reaction SiCl3CH2CHCH2* → CH2CHCH2* + SiCl3* on Si-terminated PtSi(011) (axes b < a < c)
functional: rev-vdW-DF2
remark: not checked against measurements
surface reaction energy ΔE, each adsorbate in its own cell: -0.43 eV

pristine W(110), reaction Ru(tmm)(CO)3 → Ru(CO)3* + tmm* (Ru(tmm)(CO)3 = tricarbonyl(trimethylenemethane)ruthenium), 1.13 nm² supercell
functional: rev-vdW-DF2//r2SCAN+rVV10
remark: not checked against measurements
annealed-surface reaction energy, separated reactants to adsorbed products: -5.56 eV

bare Ru(0001), reaction Mo(cht)(CO)3 → Mo(cht)(CO)2* + CO* (Mo(cht)(CO)3 = tricarbonyl(cycloheptatriene)molybdenum), 1.01 nm² cell
functional: rev-vdW-DF2//r2SCAN+rVV10
remark: not checked against measurements
reaction energy from the separated reactants to the adsorbed products: -4.25 eV

the reaction Ni(tmeda)Cl2* + SiI3* → Ni(tmeda)Cl* + SiClI3* on Ni-terminated δ-Ni2Si(100) (axes b < a < c), tmeda: tetramethylethylenediamine
functional: RPBE//rev-vdW-DF2
remark: this method puts whole depositions too far uphill
surface reaction energy ΔE, each adsorbate in its own cell: 0.34 eV

decomposition of adsorbed BC to B and C adatoms on the Ir(111) facet
functional: rev-vdW-DF2
remark: not checked against measurements
surface reaction energy ΔE, each adsorbate in its own cell: -0.36 eV

hydroxylated m-ZrO2(-111) with 4.5 bridging OH/nm², reaction O-H* + HfCp(OMe)3 → O-Hf(OMe)3* + CpH (HfCp(OMe)3 = (cyclopentadienyl)trimethoxohafnium), 1.33 nm² supercell
functional: ωB97M-V//r2SCAN+rVV10
remark: not checked against measurements
reaction energy from the separated reactants to the adsorbed products: -3.40 eV
ΔE_r for non-interacting reactants going to non-interacting products: -2.67 eV
desorption energy of the gaseous by-product: 0.73 eV

a-Al2O3 (7.2 OH/nm²), reaction C4H10O3P* + H2 → BuPO3H2 + H* at a full inhibitor layer of butylphosphonic acid (bound by BuPO3H2 + OH* → PC4H10O3* + H2O; 5.4 per nm²), 1.11 nm² supercell
functional: optB88-vdW//r2SCAN+rVV10
remark: r2SCAN+rVV10 missed its lab check on layers' densities and losses; one patch of a glass that a learned potential made; other bonds change too; the reference surface relaxed to a lower form; the slab has a lower form
ΔE_r for non-interacting reactants going to non-interacting products: 2.76 eV
desorption energy of the gaseous by-product: 1.21 eV

dissociation of adsorbed AlH2(CH3CH(CH3)O) into adsorbed AlH2 and adsorbed CH3CH(CH3)O on Al-terminated Al3Ti(110)
functional: optB88-vdW//rev-vdW-DF2
remark: this method puts whole depositions too far uphill
surface reaction energy ΔE, each adsorbate in its own cell: 0.43 eV